Computed values

WCaO4 (I4_1/a, tetragonal) (+3% biaxial strain in the (100) plane) was studied in PET-OMat-S (machine-learned potential) (remark: doubtful: this method may have relaxed the cell to another structure than the given one), where its E_strained − E_unstrained equals -2.713 meV/atom and its mean biaxial stress (tension positive) equals 1.247 GPa. Within r2SCAN meta-GGA, Zn5NiTi (P4/mmm, tetragonal) (+0.8% biaxial strain in the (001) plane) (remark: doubtful) is found to have an E_strained − E_unstrained of 0.362 meV/atom. Within r²SCAN+D3(BJ), Mo2W2S5Te3 (P3m1, trigonal) (-2.4% uniaxial strain along [11-20], other dimensions held) is found to have an E_strained − E_unstrained of 8.083 meV/atom and a σ_uniaxial (tensile > 0) of -5.336 GPa. Within r2SCAN meta-GGA, MgCdSe2 (P3m1, trigonal) (+3.6% shear strain between [11-20] and [1-100]) is found to have an E_strained − E_unstrained of 1.720 meV/atom and a shear stress component of 0.554 GPa. Within DFT (PBEsol), Pb2RhHf6 (P-62m, hexagonal) (-1% uniaxial strain along [0001]) (remark: doubtful) is found to have an E_strained − E_unstrained of 0.617 meV/atom. CsSrH3 (Pm-3m) (+2% uniaxial strain along [001], other dimensions held) was studied in r2SCAN meta-GGA, where its E_strained − E_unstrained equals 0.803 meV/atom and its σ_uniaxial (tensile > 0) equals 0.866 GPa. Within r2SCAN meta-GGA, NbTaN (Cm, monoclinic) (-0.75% biaxial strain in the (001) plane) (remark: doubtful) is found to have an E_strained − E_unstrained of 2.250 meV/atom. Within PET-MAD-S 1.6 (machine-learned potential), SnGe2SeTe2 (P-3m1) (+2% biaxial strain in the (11-20) plane) is found to have an E_strained − E_unstrained of 5.951 meV/atom and a mean biaxial stress (tension positive) of 1.704 GPa. Within r2SCAN meta-GGA, GeSe2 (Fdd2) (-1.2% biaxial strain in the (100) plane) is found to have an E_strained − E_unstrained of 1.079 meV/atom and a mean biaxial stress (tension positive) of -0.385 GPa. Within MACE-MPA-0 (machine-learned potential), Lu2YLa3O9 (P3m1, trigonal) (+1.5% uniaxial strain along [0001]) is found to have an E_strained − E_unstrained of 1.144 meV/atom and a σ_uniaxial (tensile > 0) of 1.669 GPa. coesite (SiO2) (C2/c) (+0.8% biaxial strain in the (010) plane) was studied in non-SCC DFTB (tight binding), where its E_strained − E_unstrained equals 1.078 meV/atom and its mean biaxial stress (tension positive) equals 1.971 GPa. SrHg4As2 (R-3m, rhombohedral) (-2.4% uniaxial strain along [11-20], other dimensions held) was studied in r2SCAN meta-GGA (remark: doubtful), where its E_strained − E_unstrained equals 3.232 meV/atom. Within PET-OMAD-S (machine-learned potential), Al5NbTi6 (Cmmm, orthorhombic) (+1.6% biaxial strain in the (010) plane) is found to have an E_strained − E_unstrained of 5.642 meV/atom and a mean biaxial stress (tension positive) of 3.399 GPa. Within r2SCAN meta-GGA, AgC2N3 (Cmcm, orthorhombic) (-1% uniaxial strain along [001]) is found to have an E_strained − E_unstrained of 0.163 meV/atom and a σ_uniaxial (tensile > 0) of -0.337 GPa. Within MACE-MPA-0 (machine-learned potential), Bi2O3 (P31c) (-1.2% biaxial strain in the (0001) plane) is found to have an E_strained − E_unstrained of 1.357 meV/atom and a mean biaxial stress (tension positive) of -1.076 GPa. Within PET-OMAD-S (machine-learned potential), scheelite-type HfGeO4 (-1.2% biaxial strain in the (110) plane) is found to have an E_strained − E_unstrained of 3.063 meV/atom and a mean biaxial stress (tension positive) of -4.067 GPa. Within SevenNet-0 (machine-learned potential), Co2Zr8N (C2/m, monoclinic) (+2.4% uniaxial strain along [010]) is found to have an E_strained − E_unstrained of 2.500 meV/atom and a σ_uniaxial (tensile > 0) of 1.743 GPa. VMoCr2N4 (P-6m2, hexagonal) (-0.75% biaxial strain in the (0001) plane) was studied in MACE-MPA-0 (machine-learned potential), where its E_strained − E_unstrained equals 1.609 meV/atom and its mean biaxial stress (tension positive) equals -3.878 GPa. Cu2PdTe6 (P-31m, trigonal) (+1.5% biaxial strain in the (0001) plane, other dimensions held) was studied in MACE-MPA-0 (machine-learned potential), where its E_strained − E_unstrained equals 4.471 meV/atom and its mean biaxial stress (tension positive) equals 1.893 GPa. Within SevenNet-l3i5 (machine-learned potential), SrS3 (Aea2, orthorhombic) (+2.4% biaxial strain in the (001) plane, other dimensions held) (remark: doubtful: it relaxed to a cell whose proportions differ from the given one's by over 8%) is found to have an E_strained − E_unstrained of 5.658 meV/atom and a mean biaxial stress (tension positive) of 1.381 GPa. Within r2SCAN meta-GGA, AuZnRbTe2 (Cmme, orthorhombic) (-2.4% biaxial strain in the (010) plane) is found to have an E_strained − E_unstrained of 4.128 meV/atom and a mean biaxial stress (tension positive) of -0.801 GPa. Within MACE-MPA-0 (machine-learned potential), SiGe4 (R-3m, rhombohedral) (-2% biaxial strain in the (11-20) plane) is found to have an E_strained − E_unstrained of 9.381 meV/atom and a mean biaxial stress (tension positive) of -3.374 GPa. Within DFT (PBEsol), In3PAsSb (Pm, monoclinic) (-3.6% uniaxial strain along [100]) is found to have an E_strained − E_unstrained of 7.802 meV/atom and a σ_uniaxial (tensile > 0) of -2.281 GPa. Within SevenNet-l3i5 (machine-learned potential), double perovskite RuLa2LiO6 (+2.4% biaxial strain in the (001) plane, other dimensions held) is found to have an E_strained − E_unstrained of 9.467 meV/atom and a mean biaxial stress (tension positive) of 4.724 GPa.